Calculated properties

When YAu2Al3 [P6/mmm] is calculated with hybrid DFT (HSE06), the density of states within about 0.2 eV of the Fermi level is 0.226 states/eV per atom.

When HfNbZn₆ [P4/mmm] is calculated with PET-OMat-S (machine-learned potential), the shear modulus (Hill average) is 47.91 GPa, the Young's modulus (Hill average) is 124.5 GPa, the elastic constant C11 is 134.8 GPa, the elastic constant C12 is 91.61 GPa, the elastic constant C13 is 83.39 GPa and the elastic constant C33 is 143.5 GPa.

When Mg₂CdHgTe₄ [P3m1] is calculated with hybrid DFT (HSE06), the volume is 34.6 Å³ per atom.

We ran PET-OMat-S (machine-learned potential) on Ga₃PAs₂ [Cmc2₁] and found that its volume is 22.8 Å³ per atom.